Simulation summary

DFT-r2SCAN run on monoclinic Hf2NiGa3(1 1 -2) [Cm, No. 8], spin polarisation off finished: surface energy = 1.6 J/m^2
DFT-r2SCAN run on hexagonal Zr5Si3N(0001) [P63/mcm, No. 193] finished: surface energy = 2.0 J/m^2
r2SCAN+rVV10 run on SrZrTeO6 [P312] finished: shear modulus G = 45 GPa, tensile modulus = 118 GPa
the study of doping limits (r2SCAN, against HSE06's band edges) run on tetragonal CuGa2AsTe2 [I-4m2, No. 119] finished: depth of the n-type pinning level below the bottom of the conduction band = 0.24 eV, p-type pinning energy relative to the VBM = -0.31 eV
the study of adsorption in HSE06 (starting from r2SCAN+rVV10's structures) run on monoclinic Mg2HgTe3(0 1 0) [Cc, No. 9] finished: DFT-HSE06 adsorption energy of atomic oxygen = 0.96 eV, DFT-HSE06 adsorption energy of atomic sulfur = 0.33 eV, E_ads(O) − E_ads(S) (HSE06) = 0.63 eV
DFT-r2SCAN run on β-ThNi2P2(1 1 1), spin polarisation off finished: electron work function = 3.9 eV
DFT-r2SCAN run on monoclinic Co23Rh24AgAs24 [Pm, No. 6] finished: V/N = 13 Å3/atom
DFT-r2SCAN run on Co4Pd5 [I4/mmm] finished: B0 = 190 GPa
DFT-r2SCAN run on hexagonal DyPt2In [P63/mmc, No. 194], neutral v_In, indium-rich environment finished: formation energy E_f = 2.3 eV
r2SCANh run on triclinic Pb24Ti7SnO40 [P1, No. 1] finished: total magnetic moment per atom = 0.0 μB per atom
DFT-r2SCAN run on ZrCoSn [P-62m], (11-21) surface finished: non-dissociative NH3 adsorption energy with the r2SCAN functional = -1.19 eV
DFT-r2SCAN run on TiTa4Re11 [Pm-3m] finished: calculated density = 18.90 g/cm^3, energy above the convex hull of competing phases = 139 meV per atom, cohesive energy (E_coh) = 7.68 eV per atom, DOS(EF) = 0.61 per eV per atom
the study of doping limits (r2SCAN+rVV10, against HSE06's band edges) run on Cu2ZnSiTeSe3 [Cm] finished: depth of the n-type pinning level below the bottom of the conduction band = 0.99 eV
DFT-r2SCAN run on Ta2VB4 [Immm], (110) surface finished: surface energy = 3.0 J/m^2
r2SCANh run on inverse spinel NiFe2O4 [Imma] finished: V/N = 10 Å3/atom
DFT-r2SCAN run on hexagonal Hf2GeP [P63/mmc, No. 194] finished: formation energy from the elements = -1.0 eV per atom
DFT-PBEsol run on alpha-Zr5Si4 finished: calculated bandgap = 0.0 eV
DFT-r2SCAN run on orthorhombic PtSn11O24 [Pmmm, No. 47] finished: formation energy from the elements = -1.8 eV per atom
DFT-r2SCAN run on hexagonal Sr3CrN3(10-10) [P63/m, No. 176], spin polarisation off finished: electron work function = 2.6 eV
DFT-r2SCAN run on tetragonal TaPd6Ag [P4/mmm, No. 123] finished: shear modulus G = 64 GPa, tensile modulus = 172 GPa
DFT-HSE06 run on cubic Li7NbP4 [P-43m, No. 215] finished: formation energy from the elements = -0.8 eV per atom
DFT-r2SCAN run on SrB4Se7 [Pmn21] finished: total magnetic moment per atom = 0.0 μB per atom
DFT-HSE06 run on monoclinic Zn2Si2As3P [C2, No. 5] finished: formation energy from the elements = -0.3 eV per atom
DFT-r2SCAN run on Ti3Zn3N [Fd-3m], (111) surface finished: adsorption energy E_ads of Cl at the r2SCAN level = -2.755 eV
DFT-r2SCAN run on rhombohedral Ca2Al7(11-20) [R-3m, No. 166] finished: electron work function = 4.0 eV
DFT-r2SCAN run on rhombohedral Y2Zn15Al2 [R-3m, No. 166] finished: total magnetic moment per atom = 0.0 μB per atom
DFT-r2SCAN run on hashemite (barium chromate) finished: shear modulus G = 13 GPa, tensile modulus = 37 GPa
DFT-r2SCAN run on tetragonal La16Pd31SnB32C16 [I-42m, No. 121] finished: formation energy from the elements = -0.6 eV per atom
r2SCAN+rVV10 run on monoclinic GaSe2 [C2/m, No. 12] finished: B0 = 38 GPa
DFT-r2SCAN run on hexagonal Lu2MoTc3 [P63/mmc, No. 194] finished: shear modulus G = 40 GPa, tensile modulus = 111 GPa
DFT-r2SCAN run on trigonal Fe6Ga2Al(0001) [P-3m1, No. 164] finished: surface energy = 1.7 J/m^2
DFT-HSE06 run on monoclinic ordered Sr0.5Ca0.5O2 [C2/m, No. 12] finished: calculated Eg (direct) = 4.90 eV, calculated electronic band gap Eg with SOC included = 4.90 eV